| Compound | Symmetry | Case | Functional | Result |
|---|---|---|---|---|
| intermetallic YTh₂ | P6/mmm, hexagonal | - | DFT (r2SCAN) | K_0 56 GPa |
| Cr₁₅BiLaSr₁₅O₆₄ | P-4, tetragonal | compare: mixture | PBEsol against the same mixture relaxed again | formation energy with respect to competing phases (PBEsol) 32 meV atom⁻¹ |